Simulation summary

crystal	symmetry	case	functional	remark	result
RuTi	Pm-3m, cubic	neutral missing Ti atom	optB86b-vdW on r²SCAN geometries	not checked against measurements	E_f (bulk Ti reference) 3.44 eV
gas-phase dissociative electron attachment e⁻ + Co(CO)(NO)(SMe2) → Co(CO)(SMe2) + NO⁻	-	-	r²SCAN-D4//ωB97X-D3(BJ)	not checked against measurements	thermochemical onset at 0 K 2.20 eV
a single Al adatom on Si(111), with one H on each top Si atom	-	unreacted with the surface	r²SCAN+rVV10	this method missed its lab check	energy gain on adsorption of an isolated atom, E(slab) + E(free atom) − E(adatom/slab) 0.82 eV
Co on free-standing pristine graphene under +4% biaxial strain (tensile)	-	-	r²SCAN+rVV10	not checked against measurements	through-plane migration barrier across the sheet from the landing site 4.42 eV